r2SCAN predicts that Sr2Sc2CAs2 in P-6m2 has an average DOS within approximately ±0.4 eV of the Fermi level of 0.353 states/eV per atom.

PBE gives ordered Hf0.5Zr0.5H2 in Imma an average DOS within approximately ±0.4 eV of the Fermi level of 0.233 states/eV per atom.

r2SCAN gives ThB2C in R-3m a unit cell dimension a of 6.700 Å and a c of 11.49 Å. Measurements on it find a = 6.7 Å.

PBEsol predicts that Ag3Pb3AuBi in Pmm2 has an average DOS within approximately ±0.4 eV of the Fermi level of 0.381 states/eV per atom.

PBEsol predicts that Hf2TiC3 (010) in Cmmm (6.8 Å film) has an electron work function of 4.26 eV.

PBEsol predicts that a (11-20) film of Cd2PCl (about 9 Å thick (on the ordered crystal's own axes), with Sb for the outermost P) has a ⟨dNN⟩ of 2.537 Å, a vertical height h between the lowest and highest atoms of 8.038 Å and a first-neighbor distance from a substitutional site to the film's host atoms of 2.662 Å.

GLLB-SC predicts that PbCdSe2 in R-3m has a reciprocal of the direction-averaged inverse hole effective mass of 0.464 m₀.

PBE gives a neutral N vacancy (site 5 of 8) in GeSi2N4 in Pm (28-atom cell) (remark: doubtful) a total magnetic moment per cell of 0.218 Bohr magnetons and a largest local spin magnetic moment μ_spin of 0.032 Bohr magnetons.

RPBE predicts that the (001) surface of CdSb4 in P21/c (18.1 Å film) has an ionisation energy of 4.47 eV.

r2SCAN predicts that alpha-titanium (0001) (9.3 Å film) (remark: doubtful: it includes the strain energy of another functional's geometry) has a surface formation energy of 2.19 J/m². In the lab, Ti (P63/mmc) shows a mean surface energy of 1.7 J/m².

HSE06@PBE gives the (100) surface of GeSiO4 in P-421m (4.4 Å film) a conduction band minimum below the vacuum level of 3.62 eV.

LDA predicts that ordered AlP0.8As0.2 (11-20) in R3m (5.8 Å film) has a surface formation energy of 1.09 J/m².

PBE gives the (110) surface of rock-salt TiC in Fm-3m (9.2 Å film) an average DOS within approximately ±0.2 eV of the Fermi level of 0.372 states/eV per atom.

PBE gives ordered Sn0.5Si0.5O2 in Cmmm (remark: doubtful: it includes the strain energy of another functional's geometry) a formation energy per atom of -1.92 eV per atom.

SevenNet-l3i5 (machine-learned potential) predicts that a neutral Ge-on-Si antisite (Ge_Si) in Ge2SiN4 in Cc (28-atom cell, from the pure elements) has a formation enthalpy of 2.25 eV.

LDA (VWN) gives Sc2Ge2Se3S2 in P-3m1 a reciprocal of the direction-averaged inverse hole effective mass of 0.714 m₀.